{"compound": "a-As29Sb22Te19Se30 (at.%)", "method": "r²SCAN with HSE06's shift", "remark": "a learned potential made the glass; this method failed a lab check: Tauc gap, between like materials", "computed Tauc gap [eV]": 0.977}
{"compound": "a-(Y2O3)0.349(Al2O3)0.238(HfO2)0.413", "method": "r²SCAN with HSE06's shift", "remark": "a learned potential made the glass", "computed Tauc gap [eV]": 5.66, "refractive index at 633 nm": 1.937}
{"compound": "a-(HfO2)0.485(La2O3)0.22(Sc2O3)0.212(Ta2O5)0.083", "method": "r²SCAN with HSE06's shift", "remark": "a learned potential made the glass", "computed Tauc gap [eV]": 5.24, "refractive index at 633 nm": 2.090}
{"compound": "a-(TiO2)0.876(Nb2O5)0.073(Ta2O5)0.051", "method": "r²SCAN with HSE06's shift", "remark": "a learned potential made the glass", "computed Tauc gap [eV]": 4.06, "refractive index at 633 nm": 2.391}
{"compound": "a-(HfO2)0.592(La2O3)0.211(Al2O3)0.197", "method": "r²SCAN with HSE06's shift", "remark": "a learned potential made the glass", "computed Tauc gap [eV]": 5.82, "refractive index at 633 nm": 1.959}
{"compound": "a-(SiO2)0.582(MgO)0.201(ZrO2)0.159(Al2O3)0.058", "method": "r²SCAN with HSE06's shift", "remark": "a learned potential made the glass", "computed Tauc gap [eV]": 5.87, "refractive index at 633 nm": 1.659}
{"compound": "amorphous Si57Al23Ge20 oxide", "method": "r²SCAN with HSE06's shift", "remark": "a learned potential made the glass", "computed Tauc gap [eV]": 5.85, "refractive index at 633 nm": 1.535}
{"compound": "a-Ge36P7Se51S6 (at.%)", "method": "r²SCAN with HSE06's shift", "remark": "a learned potential made the glass; this method failed a lab check: Tauc gap, between like materials", "computed Tauc gap [eV]": 1.35}
{"compound": "a-(Bi2O3)0.46(WO3)0.54", "method": "r²SCAN with HSE06's shift", "remark": "a learned potential made the glass", "computed Tauc gap [eV]": 3.74, "refractive index at 633 nm": 2.139}
{"compound": "amorphous Ta62Hf23Si8Sr7 oxide", "method": "r²SCAN with HSE06's shift", "remark": "a learned potential made the glass", "computed Tauc gap [eV]": 4.90, "refractive index at 633 nm": 2.010}
{"compound": "a-Sb59Te23Se18 (at.%)", "method": "r²SCAN with HSE06's shift", "remark": "a learned potential made the glass; this method failed a lab check: Tauc gap, between like materials", "computed Tauc gap [eV]": 0.488}
{"compound": "a-(SiO2)0.75(B2O3)0.163(Al2O3)0.088", "method": "r²SCAN with HSE06's shift", "remark": "a learned potential made the glass", "computed Tauc gap [eV]": 7.55, "refractive index at 633 nm": 1.472}